Computed values

- a-InGaZnO4 (cooling rate 270 K/ps), Ga atom (bonded to 4 O and 1 H; to 4 O without the defect; 1.57 Å from the defect) at an O vacancy holding one H (charge -1; as H on metal; the missing O was bonded to 2 In and 1 Ga; nearest metals Ga at 1.6 Å, In at 2.1 Å, In at 2.7 Å, Ga at 3.5 Å and Ga at 3.6 Å): LAK on r²SCAN geometries (remark: such values missed their lab check; a learned potential made the glass; it may ionize in a larger cell; metals trap two of the electrons, and in HSE06 such forms are almost never as stable as charge +1) nuclear quadrupole coupling constant C_Q of ⁷¹Ga 26.2 MHz